DFT results

EAM (force field) gives W2Co in I4/mcm a volume of 14.5 Å^3/atom.